Computed values

* Sr₂Bi₂O₂S₃ [C2/m]: r2SCAN shifted to the HSE06 gap refractive index at 589 nm (at 4° from c) 2.33, refractive index at 589 nm (along b) 3.38, refractive index at 589 nm (nearly perpendicular to the bc plane) 3.41
* K₃Y₂BiO₆ [C2/m]: r2SCAN shifted to the HSE06 gap refractive index at 589 nm (perpendicular to the ab plane) 1.95, refractive index at 589 nm (along a) 2.07, refractive index at 589 nm (along b) 2.07
* Ba₂Ti₆O₁₁N₂ [Cm]: r2SCAN shifted to the HSE06 gap refractive index at 589 nm (along a) 2.33, refractive index at 589 nm (perpendicular to the ab plane) 2.47, refractive index at 589 nm (along b) 2.51
* CsAmNb₂O₇ [Pmc2₁]: r2SCAN shifted to the HSE06 gap refractive index at 589 nm (along a) 2.08, refractive index at 589 nm (along b) 2.13, refractive index at 589 nm (along c) 2.10
* CdBeS₂ [I-42d]: r2SCAN shifted to the HSE06 gap refractive index at 589 nm (across c) 2.42, refractive index at 589 nm (along c) 2.33
* LiSc₂TaO₆ [R3]: r2SCAN shifted to the HSE06 gap refractive index at 589 nm (across c) 2.04, refractive index at 589 nm (along c) 1.98
* CaInP [P3m1]: r2SCAN+rVV10 shifted to the HSE06 gap refractive index at 589 nm (across c) 4.31, refractive index at 589 nm (along c) 4.49
* Ba₃U₂VO₉ [P-3m1]: r2SCAN+U shifted to the HSE06 gap refractive index at 589 nm (across c) 2.62, refractive index at 589 nm (along c) 2.95
* Tl₂CaF₄ [I4/mmm]: r2SCAN shifted to the HSE06 gap refractive index at 589 nm (across c) 1.80, refractive index at 589 nm (along c) 1.81
* BiGaSeO₆ [P-31c]: r2SCAN shifted to the HSE06 gap+SOC refractive index at 589 nm (across c) 2.29, refractive index at 589 nm (along c) 2.35
* C₈H₂₄Cl₂N₂Si₄ [P2₁/c]: r2SCAN+rVV10 shifted to the HSE06 gap refractive index at 589 nm (at 51° from a) 1.59, refractive index at 589 nm (along b) 1.60, refractive index at 589 nm (at 28° from c) 1.62
* C₆H₂NF₅ [Cc]: r2SCAN+rVV10 shifted to the HSE06 gap refractive index at 589 nm (nearly perpendicular to the ab plane) 1.44, refractive index at 589 nm (at 4° from a) 1.82, refractive index at 589 nm (along b) 1.91
* Sr₄Nb₂O₉ [P1]: r2SCAN shifted to the HSE06 gap refractive index at 589 nm (at 18° from c) 2.04, refractive index at 589 nm (at 51° from b) 2.08, refractive index at 589 nm (at 24° from a) 2.09
* Ag₃SnCl₇ [Cm]: r2SCAN+rVV10 shifted to the HSE06 gap refractive index at 589 nm (at 35° from c) 2.05, refractive index at 589 nm (along b) 2.09, refractive index at 589 nm (at 20° from a) 2.12
* RbLaSiTe4 [P21/m]: r2SCAN+rVV10 shifted to the HSE06 gap refractive index at 589 nm (at 30° from c) 2.73, refractive index at 589 nm (at 12° from a) 3.01, refractive index at 589 nm (along b) 3.10
* C₁₀H₁₀Br₂Cl₄CuN₂ [C2/c]: r2SCAN+rVV10 shifted to the HSE06 gap refractive index at 589 nm (at 22° from c) 1.72, refractive index at 589 nm (along b) 1.79, refractive index at 589 nm (at 19° from a) 1.82